Calculated properties

According to PBE, In4GaAl2P7 (space group R3m, No. 160) (uniaxially strained by -3% along [0001], zero transverse strain) has a hole mass (harmonic mean over directions) of 0.251 m_e.

At the GW (G₀W₀@PBE) level, NaCl-type sodium bromide ((001) in-plane biaxial strain of -3.6%) shows a calculated smallest direct gap of 6.901 eV. Experimentally, unstrained NaBr (NaCl structure, Fm-3m) has a band gap of 7.5 eV.

At the PBE level, In4N3Cl3 (space group Cm, No. 8) ((001) in-plane biaxial strain of +1%) (remark: doubtful: the cell may not be fully relaxed) shows an energy relative to the unstrained cell of 1.118 meV/atom and a mean in-plane stress, positive in tension of 0.467 GPa.

At the PET-OMAD-S (machine-learned potential) level, HfSnS4 (space group I2_12_12_1, No. 24) shows a volume of 24.0 Å³/atom.